DFT results

Cl substituting for Si at the coincidence interface of tetragonal MoSi2(110) with Ru(0001), one solute atom per 1.24 nm², matched at 7:19 surface cells, rotated by 4.2°, Ru strained by 1.6% and 1.3% by DFT (PBEsol) (remark: not checked against measurements; an idealized interface, with no sites tried inside the Ru) => lowest segregation energy, referenced to a substitutional site in bulk MoSi₂ (negative values favour segregation) -1.44 eV
As substituting for Si at the (211) twin boundary in C11b MoSi2, one solute atom per 0.85 nm² by DFT (PBEsol) (remark: not checked against measurements) => lowest segregation energy, referenced to a substitutional site in bulk MoSi₂ (negative values favour segregation) -0.45 eV
Si-for-Mo substitution at the CSL interface of tetragonal MoSi₂(110) and TiN(111) (Ti-terminated), on the most compressed Mo site, 1 antisite/0.71 nm², 4:9 surface cells, twisted by 0.1°, TiN strained by 0.9% and 0.6% in plane by DFT (r2SCAN) (remark: not checked against measurements; an idealized interface, with no sites tried inside the TiN) => E_seg relative to a substitutional site in bulk MoSi₂ (negative if bound) -0.31 eV